DFT results

We ran r2SCAN+rVV10 on Ni3PtTe8 [C2/m] and found that its elastic constant (C11) is 54.3 GPa, its elastic constant (C12) is 29.7 GPa, its elastic constant (C13) is 30.5 GPa, its elastic constant (C22) is 147 GPa, its elastic constant (C23) is 46.0 GPa and its elastic constant (C33) is 148 GPa.

We ran r2SCAN meta-GGA on In3Pt2Sr3 [C2/m] and found that its elastic constant (C44) is 21.9 GPa, its elastic constant (C55) is 12.9 GPa, its elastic constant (C66) is 41.0 GPa, its elastic constant (C15) is 2.5 GPa, its elastic constant (C25) is 1.1 GPa and its elastic constant (C35) is -4.5 GPa.